DFT results

formula	symmetry	case	theory	remark	result
monoclinic hafnium oxide	P2<sub>1</sub>/c, monoclinic	Ru-on-Hf substitution (Ru<sub>Hf</sub>), M<sub>tot</sub> = 2 μ_B at q = 0, M<sub>tot</sub> = 1 μ_B at q = -1	HISS	the host also self-traps holes; such barriers missed their lab check, and real ones can be far lower	E<sub>b</sub> (Marcus), hole capture, q = -1 1.31 eV
gas-phase addition of BH<sub>3</sub> to WOCl<sub>4</sub> to form WH(BH<sub>2</sub>O)Cl<sub>4</sub>	-	-	PW6B95-D3(BJ)//ωB97X-D3(BJ)	not checked against measurements	enthalpy change at 298 K from the separated reactants to the singlet activated complex of step 2 of 2 -22.0 kJ mol⁻¹
gas-phase dissociative ionization e⁻ + BiPh → Bi + Ph⁺ + 2 e⁻	-	-	ωB97M-V//ωB97X-D3(BJ)	not checked against measurements	reaction threshold energy from thermochemistry at 0 K 10.40 eV
amorphous SiO2 with 4.1 Si-CH3 per nm²	-	Cl atom (bonded to Zr; Cl-Zr 2.34 Å; one of 2 alike) of intact adsorbed ZrCl4, coverage 0.69 per nm²	HSE06 ΔSCF on r2SCAN+rVV10 geometries	its lab check passed, but had no case like this; one small patch, and a learned potential made the glass; at best metastable, as a reacted form is lower	Cl 2p3/2 core-level binding energy (CLBE, from the surface's pre-adsorption vacuum level, aligned to one measured peak) 203.66 eV
reaction of adsorbed MoO<sub>2</sub>Cl<sub>2</sub> with adsorbed H to give adsorbed MoO<sub>2</sub>Cl and HCl on the Si-terminated hexagonal MoSi<sub>2</sub>(10-11) surface	-	-	harmonic transition-state theory on RPBE//rev-vdW-DF2	the saddle is only one stage's, and another may be higher; DFT didn't follow the whole path	log10(k<sub>f</sub>/s⁻¹) at 200 °C, per site at unit coverages -1.3; log10(k<sub>f</sub>/s⁻¹) at 300 °C, per site at unit coverages 1.4; log10(k<sub>f</sub>/s⁻¹) at 400 °C, per site at unit coverages 3.2; log10 of the site-normalized backward rate constant in s⁻¹ at unit coverages, 300 °C 5.8
Cu2O(100) with 5.6 bridging OH per nm² (a model of copper's native oxide)	-	reaction Ru(EtCp)2 → C14H17Ru* + H* (by C-H scission, and then H2O leaves to the gas; Ru(EtCp)2 = bis(ethylcyclopentadienyl)ruthenium) at a full inhibitor layer of (dimethylamino)trimethylsilane (bound by SiMe3(NMe2) + H* → SiC3H9* + C2H7N; 2.8 per nm²), less one molecule per cell,, 1.43 nm² cell, gas at 10 Pa	transition-state theory on optB88-vdW//r2SCAN+rVV10	not checked against measurements; from a constrained structure, not a true saddle; the highest top is that of the by-product's leaving; the true top may be higher; with estimated vibrations	log10 of net reaction events per site per second at 150 °C, disregarding competing reactions -9.5; log10 of net reaction events per site per second at 250 °C, disregarding competing reactions -8.0; log10 of net reaction events per site per second at 350 °C, disregarding competing reactions -6.9
copper	Fm-3m, cubic	isolated [111] wire in vacuum, 0.99 nm in diameter,, periodic cell containing 42 atoms	RPBE on rescaled r2SCAN geometries	not checked against measurements	per-atom excess energy E<sub>exc</sub> vs. bulk (0 K) 0.420 eV atom⁻¹; excess energy per unit nominal surface area at 0 K 1.39 J m⁻²
a-Al<sub>2</sub>O<sub>3</sub> (7.2 OH/nm²)	-	reaction PhPO3H2 → PC6H6O3* + H* (PhPO3H2 = phenylphosphonic acid), lateral cell area 1.11 nm², under 10 Pa of gas	transition-state theory on ωB97M-V//r2SCAN+rVV10	r2SCAN+rVV10 missed its lab check on sticking probabilities; includes a surface proton's move; no saddle was found; one patch of a glass that a learned potential made; the product can fall back, so it assumes a further step that takes 1 s; the slab has a lower form	log10 of net reaction events per site per second at 150 °C, disregarding competing reactions 4.3; log10 of net reaction events per site per second at 250 °C, disregarding competing reactions 4.3; log10 of net reaction events per site per second at 350 °C, disregarding competing reactions 4.2; log10 of net reaction events per site per second at 450 °C, disregarding competing reactions 2.5
the reaction CHCHC* → CHC* + CH* on Rh(111) precovered with 7.9 O per nm²	-	1.01 nm² cell	RPBE//rev-vdW-DF2	not checked against measurements; the layer rearranges into a higher form than its reference, and a lower one may exist; the search may have missed a lower arrangement of the layer	reaction energy with each species adsorbed separately 0.48 eV
2L MoSe<sub>2</sub> (R-type, AbA BcB → AbA CaC sliding)	-	ε<sub>biaxial</sub> = +1%, registry given bottom first, anions in caps	r2SCAN+rVV10	this method missed its lab check	shear domain-wall width w from the Frenkel-Kontorova (FK) model 3.89 nm
low-density non-crystalline InGaZnO<sub>4</sub> (mass density 5.53 g/cm³)	-	O atom (bonded to 1 Ga and 2 Zn; 3.05 Å from the defect) at interstitial H (charge +1; as a hydroxyl; nearest metals Ga at 2.4 Å, In at 2.7 Å, Ga at 2.8 Å, Zn at 2.9 Å and In at 3.5 Å)	HSE06 on r2SCAN geometries	such values missed their lab check; a learned potential made the glass	nuclear quadrupole coupling constant C_Q of ¹⁷O 5.81 MHz
the gas-phase ion-pair formation e⁻ + Zn(EtCp)2 → Zn(EtCp)⁺ + EtCp⁻ + e⁻	-	-	PBE0-D3(BJ)//ωB97X-D3(BJ)	not checked against measurements	reaction threshold energy from thermochemistry at 0 K 8.21 eV
silicon (100) surface in the 2×1 reconstruction with one hydrogen atom at each end of every dimer	-	etch step (*O)(*Si)(*SiH)SiF + HF(g) + H2O(g) → (*Si)(*SiH)SiF2···*OH + H2O(g) (HF adding across the Si-O back bond, with H2O as the proton's relay; O inserted in one of its back bonds), supercell cross-section 1.18 nm²	r2SCAN+rVV10	-	outward dipole moment of the cell at the TS relative to the unreacted surface 0.39 e Å; TS Hirshfeld charge (reacting Si atom) 0.31 e; TS Hirshfeld charge (reacting F atom) -0.20 e; dipole moment change Δμ<sub>z</sub> per cell (z pointing out of the surface, after minus before the step, any volatile product removed) -0.04 e Å
reaction MoCp(CO)2(NO)* → MoCp(CO)2* + NO* on Mo(110) precovered with 4.6 H per nm²	-	cell cross-section 1.75 nm^2	harmonic transition-state theory on RPBE//rev-vdW-DF2	only an estimate, as no saddle converged; may be too fast, as any rise to the separated fragments isn't counted	decadic logarithm of the forward rate coefficient in s⁻¹ at 200 °C 6.1; decadic logarithm of the forward rate coefficient in s⁻¹ at 300 °C 7.4; decadic logarithm of the forward rate coefficient in s⁻¹ at 400 °C 8.2; log10 of the reactive sticking probability at 300 °C, assuming no blocking by the layer 0.0
W	Im-3m	in uniaxial strain normal to (100), lateral lattice held	r2SCAN meta-GGA	-	lowest vibrational frequency of a small supercell strained 15% in tension (rigid translations removed, imaginary shown as negative) 1.29 THz
ruthenium aluminide	Pm-3m, cubic	isolated 3.13 nm thick (100) slab, 21 atomic layers thick, Al-terminated top and bottom, current in the [011] direction at 300 K	PBEsol on rescaled r2SCAN geometries	not checked against measurements	ballistic Landauer conductance per unit width at μ − E<sub>F</sub> = -0.2 eV 54.4 G₀/nm; ballistic Landauer conductance per unit width at μ − E<sub>F</sub> = -0.1 eV 50.8 G₀/nm; ballistic Landauer conductance per unit width at μ − E<sub>F</sub> = +0.1 eV 41.0 G₀/nm; ballistic Landauer conductance per unit width at μ − E<sub>F</sub> = +0.2 eV 35.2 G₀/nm